First-principles data

At the HSE06 level, interstitial H in amorphous InGaZnO4 (cooled at 3 K/ps) (168-atom sample no. 2, Fermi level at the conduction band minimum, against ½H2) (remark: a learned potential made the glass; not checked against measurements) shows a formation energy at the most stable site (charge +1) of -0.97 eV, a formation energy at the most stable site (charge -1, counting only the hydride at -1) of 0.92 eV and a formation energy at the most stable site (charge -1, as a hydroxyl beside two trapped electrons) of 0.49 eV.